We ran r²SCAN on TlVO$_{2}$(TeO$_{3}$) [Pna2$_{1}$, no. 33] and found that its NN V–O separation is 1.66 Å, its NN Te–O separation is 1.86 Å and its NN Tl–O separation is 2.77 Å.

When RaMnBi$_{2}$ [I4/mmm, no. 139] is calculated with r²SCAN+rVV10, the NN Mn–Bi separation is 2.86 Å, the distance between nearest bismuth atoms is 3.28 Å and the NN Ra–Bi separation is 3.72 Å.

We ran r²SCAN on CaYNi$_{4}$P$_{4}$ [P4/mmm, no. 123] and found that its NN Ni–P separation is 2.26 Å, its NN Y–P separation is 2.97 Å and its NN Ca–P separation is 2.98 Å.

When CsPbVI$_{6}$ [P1, no. 1] is calculated with r²SCAN+U+rVV10, the NN V–I separation is 2.75 Å, the NN Pb–I separation is 3.15 Å and the NN Cs–I separation is 3.66 Å.

We ran r²SCAN on dicalcium plumbide (Ca$_{2}$Pb) [Pnma, no. 62] and found that its NN Ca–Pb separation is 3.16 Å.

We ran r²SCAN+rVV10 on CeI2Br2 [C2/c] and found that its NN Ce–Br separation is 2.66 Å and its NN Ce–I separation is 3.06 Å.

When KGd$_{2}$AgSe$_{4}$ [Cmcm, no. 63] is calculated with r²SCAN+rVV10, the NN Ag–Se separation is 2.59 Å, the NN Gd–Se separation is 2.89 Å and the NN K–Se separation is 3.17 Å.

We ran r²SCAN on Ag12ZnAl3 [P4/mmm] and found that its distance between nearest silver atoms is 2.85 Å, its NN Ag–Al separation is 2.85 Å and its NN Ag–Zn separation is 2.85 Å.

When HfZr$_{2}$Ga$_{9}$ [P4/mmm, no. 123] is calculated with r²SCAN, the distance between nearest gallium atoms is 2.88 Å, the NN Hf–Ga separation is 2.88 Å and the NN Zr–Ga separation is 2.88 Å.

When RhIrCuGe [F$\bar{4}$3m, no. 216] is calculated with r²SCAN, the NN Ir–Cu separation is 2.58 Å, the NN Rh–Cu separation is 2.58 Å and the NN Rh–Ge separation is 2.58 Å.

We ran r²SCAN+rVV10 on BaCa$_{2}$Sb$_{2}$ [P$\bar{3}$m1, no. 164] and found that its NN Ca–Sb separation is 3.13 Å and its NN Ba–Sb separation is 3.64 Å.

We ran r²SCAN on Sr$_{3}$MgGe$_{2}$ [Ibam, no. 72] and found that its NN Mg–Ge separation is 2.87 Å and its NN Sr–Ge separation is 3.15 Å.

We ran r²SCAN+rVV10 on Ni$_{3}$RhTe$_{8}$ [C2/m, no. 12] and found that its NN Ni–Te separation is 2.57 Å and its NN Rh–Te separation is 2.62 Å.

When PdInGa$_{5}$ [P4/mmm, no. 123] is calculated with r²SCAN, the NN Pd–Ga separation is 2.59 Å and the NN In–Ga separation is 2.91 Å.

We ran r²SCAN+rVV10 on Cr2TaTe6 [C2/m] and found that its NN Cr–Te separation is 2.71 Å and its NN Ta–Te separation is 2.77 Å.

When SrPd$_{2}$In$_{5}$ [Immm, no. 71] is calculated with r²SCAN, the NN Pd–In separation is 2.62 Å and the NN Sr–Pd separation is 3.53 Å.